fcc silver(111) / fcc iridium(111), stack order bottom → top, 12:13 coincidence-lattice match, strained by at most 1.3%, twist angle 16° between consecutive crystals' close-packed rows; r²SCAN (remark: this method missed its lab check; an idealized interface); work of adhesion between lower Ag and upper Ir 2.44 J m⁻²
coincidence interface of tetragonal WSi2(110) with N-terminated TiN(111), lattices matched 4:9 by surface cells, in-plane rotation 0.2°, TiN lattice strained to fit by 1.2% and 0.4%; r2SCAN+rVV10 (remark: the same calculation in r2SCAN missed its lab check; an idealized interface; a lower structure may exist); work of adhesion, Wad 3.05 J m⁻²; interfacial work of separation, each face keeping its own interfacial atoms 3.78 J m⁻²
Ru (hcp)/TaN (rock salt, 4 atomic layers)/Ru (hcp) stack in the (0001)/(001)/(0001) orientation, bottom/middle/top, surface cell ratio 15:10:15, ε_max = 1.8%, in-plane rotation of close-packed rows between adjacent crystals 4° (lower interface), 4° (upper interface); GGA-PBEsol (remark: the same calculation in r2SCAN missed its lab check; an idealized interface); work of adhesion Wad of the interface between TaN and the top Ru layer 3.82 J m⁻²
the CsCl-type RhAl(110) / C11b WSi2(110) junction, listed from the bottom up, matched at 11:8 surface cells, strained by up to 2.1%, each crystal's close-packed rows turned from the last one's by 13°; r²SCAN (remark: this method missed its lab check; an idealized interface); W_adh for RhAl (bottom)/WSi2 (top) 2.90 J m⁻²
the coincidence interface of NiAl(110) with Si-terminated 3C-SiC(111), matched at 10:14 surface cells, rotated by 10.9°, SiC strained by 1.4% and -0.6%; r2SCAN+rVV10 (remark: the same calculation in r2SCAN missed its lab check; an idealized interface; its electronic or magnetic state is unsure); work of adhesion, Wad 3.48 J m⁻²; interfacial work of separation, each face keeping its own interfacial atoms 3.48 J m⁻²
fcc Cu(111) / 4 atomic planes of CsCl-type NiAl(110) / fcc Cu(111) junction, bottom layer first, near-coincidence cell with 16, 8 and 16 surface unit cells, strain no more than 3.3%, twist angles between neighbouring crystals' close-packed directions θ1 = 10°, θ2 = 10°, parallel lead orientations (no twin); r²SCAN (remark: this method missed its lab check; an idealized interface); work of adhesion Wad of the interface between NiAl and the top Cu layer 2.73 J m⁻²
bcc Mo(001) / Al-terminated CsCl-type RuAl(001) junction, bottom-to-top order, ≤2.8% strain, close-packed directions aligned; RPBE (remark: the same calculation in r2SCAN missed its lab check; an idealized interface); work of adhesion between lower molybdenum and upper RuAl 3.64 J m⁻²
the L12 Al3Sc(111) / CsCl-type RhAl(110) junction, listed from the bottom up, matched at 5:12 surface cells, strained by up to 1.5%, each crystal's close-packed rows turned from the last one's by 19°; RPBE (remark: the same calculation in r2SCAN missed its lab check; an idealized interface); W_adh for Al3Sc (bottom)/RhAl (top) 2.07 J m⁻²
the coincidence interface of NiAl(110) with N-terminated wurtzite AlN(000-1), matched at 8:11 surface cells, rotated by 12.4°, AlN strained by 3.7% and -2.7%; GGA-PBEsol (remark: the same calculation in r2SCAN missed its lab check; an idealized interface; the partner is strained, as a thick film wouldn't be; a lower structure may exist; depends a little on the partner's thickness); work of adhesion, Wad 3.69 J m⁻²
the fcc Cu(111) / 4 atomic planes of Mo2N (fcc metal with ordered N in half of its octahedral holes)(001) / fcc Cu(111) junction, listed from the bottom up, matched at 10:3:10 surface cells, strained by up to 2%, each crystal's close-packed rows turned from the last one's by 14° then 14°, the two leads twinned; RPBE (remark: the same calculation in r2SCAN missed its lab check; an idealized interface); work of adhesion Wad of the interface between Mo2N and the top Cu layer 1.74 J m⁻²
bcc W(110) / C54 TiSi2(001) junction, stack given bottom-up, 11 surface cells matched to 4, strains of up to 1.7%, close-packed rows twisted 12° from one crystal to the next, shortest axis a, longest axis c; RPBE (remark: the same calculation in r2SCAN missed its lab check; an idealized interface); work of adhesion between lower tungsten and upper TiSi2 3.73 J m⁻²
the C54 TiSi2(001) / one sheet of graphene / bcc Mo(110) junction, listed from the bottom up, matched at 7:28:21 surface cells, strained by up to 2.9%, each crystal's close-packed rows turned from the last one's by 7° then 4°, with a the shortest axis and c the longest, taking the sheet's zigzag rows; rev-vdW-DF2 (remark: the same calculation in r2SCAN missed its lab check; an idealized interface); work of adhesion (between the lower TiSi2 and the graphene) 0.63 J/m²; work of adhesion (between the graphene and the upper Mo) 1.07 J/m²
bcc Mo(110) / D023 Al3Zr(114) junction, stack order bottom → top, 16:2 coincidence-lattice match, strained by at most 1.9%, twist angle 15° between consecutive crystals' close-packed rows; GGA-PBEsol (remark: the same calculation in r2SCAN missed its lab check; an idealized interface); work of adhesion between lower molybdenum and upper Al3Zr 3.68 J m⁻²
hcp Ru(0001) / 2 atomic planes of hcp Ti(0001) / hcp Ru(0001) junction, bottom/middle/top, surface cell ratio 16:13:16, ε_max = 1.5%, in-plane rotation of close-packed rows between adjacent crystals 14° (lower interface), 14° (upper interface); GGA-PBEsol (remark: the same calculation in r2SCAN missed its lab check; an idealized interface; a layer is distorted or partly rebuilt); adhesion energy between the titanium layer and the upper ruthenium 5.24 J m⁻²
CsCl-type RuAl(110) / NaCl-type TaN(111) (7 atomic planes, N-terminated) / CsCl-type RuAl(110) junction, bottom/middle/top, surface cell ratio 8:12:8, ε_max = 3%, in-plane rotation of close-packed rows between adjacent crystals 7° (lower interface), 7° (upper interface); r²SCAN (remark: this method missed its lab check; an idealized interface; a layer is distorted or partly rebuilt; it has moments that may be an artifact); adhesive work between TaN and the RuAl above it 1.69 J m⁻²
bcc Mo(110) / Si-terminated fluorite CoSi2(111) junction, stack order bottom → top, 15:8 coincidence-lattice match, strained by at most 2.4%, twist angle 5° between consecutive crystals' close-packed rows; r²SCAN (remark: this method missed its lab check; an idealized interface; a layer is distorted or partly rebuilt); work of adhesion between lower molybdenum and upper CoSi2 3.63 J m⁻²
fcc Cu(111) / 4 atomic planes of CsCl-type RuAl(110) / fcc Cu(111) junction, bottom/middle/top, coincidence cell of 18:8:18 surface cells, strained by ≤ 1.6%, parallel close-packed rows, top and bottom leads aligned; RPBE (remark: the same calculation in r2SCAN missed its lab check; an idealized interface); work of adhesion Wad of the interface between RuAl and the top Cu layer 2.44 J m⁻²
bcc Mo(110) / AlAu2-terminated P21/m AuAl(101) junction, stack order bottom → top, 13:3 coincidence-lattice match, strained by at most 1.7%, twist angle 6° between consecutive crystals' close-packed rows; RPBE (remark: the same calculation in r2SCAN missed its lab check; an idealized interface; a lower structure may exist); work of adhesion between lower molybdenum and upper AuAl 2.38 J m⁻²
MoSi2(110)/TiN(111)/MoSi2(110) trilayer (C11b MoSi2, 11 atomic layers of N-terminated rock-salt TiN), bottom/middle/top, surface cell ratio 3:7:3, ε_max = 0.8%, in-plane rotation of close-packed rows between adjacent crystals 19° (lower interface), 19° (upper interface); r²SCAN (remark: this method missed its lab check; an idealized interface); adhesive work between TiN and the MoSi2 above it 2.44 J m⁻²
Mo-terminated A15 Mo3Al(001) / 7 atomic planes of Ta-terminated rock-salt TaN(111) / Mo-terminated A15 Mo3Al(001) junction, bottom/middle/top, surface cell ratio 5:15:5, ε_max = 2.1%, in-plane rotation of close-packed rows between adjacent crystals 13° (lower interface), 13° (upper interface); GGA-PBEsol (remark: the same calculation in r2SCAN missed its lab check; an idealized interface; a lower structure may exist); adhesive work between TaN and the Mo3Al above it 4.46 J m⁻²
the hcp Ti(0001) / fcc Rh(111) junction, listed from the bottom up, matched at 13:16 surface cells, strained by up to 0.8%, each crystal's close-packed rows turned from the last one's by 14°; RPBE (remark: the same calculation in r2SCAN missed its lab check; an idealized interface); work of adhesion between lower Ti and upper Rh 4.69 J m⁻²
coincidence interface of Ru(0001) with O-terminated α-quartz SiO2(0001), lattices matched 13:4 by surface cells, in-plane rotation 13.9°, SiO2 lattice strained to fit by -0.9% and -0.9%; r2SCAN+rVV10 (remark: the same calculation in r2SCAN missed its lab check; an idealized interface; the bare oxygen-rich face may have a lower form); work of adhesion, Wad 4.75 J m⁻²
bcc Mo(110) / L12 Al3Li(111) junction, from bottom to top, 12:3 cell coincidence, strain no more than 2.5%, close-packed rows aligned; r²SCAN (remark: this method missed its lab check; an idealized interface); work of adhesion between lower molybdenum and upper Al3Li 3.64 J m⁻²
B1 TiC (001)–FCC Cu (111) contact, stack order bottom → top, 3:5 coincidence-lattice match, strained by at most 1.3%, twist angle 14° between consecutive crystals' close-packed rows; r²SCAN (remark: this method missed its lab check; an idealized interface); work of adhesion Wad of the TiC (lower)/Cu (upper) interface 1.99 J m⁻²